Calculated properties

Rb6Mn3Cl14 in P3 by HSE06 hybrid DFT → maximum absolute local magnetic moment on Mn (atomic-sphere integration) 4.32 Bohr magnetons
K3VCl7 in Cm by HSE06 hybrid DFT → maximum absolute local magnetic moment on V (atomic-sphere integration) 0.95 Bohr magnetons
NaAgMoBr₆ in P3̄1c by HSE06 hybrid DFT → maximum absolute local magnetic moment on Mo (atomic-sphere integration) 1.53 Bohr magnetons
MoTe₃ in P2₁/c by HSE06 hybrid DFT → maximum absolute local magnetic moment on Mo (atomic-sphere integration) 0.94 Bohr magnetons